HSE run on Na2SiO3 in Pnma finished: calculated bandgap = 5.75 eV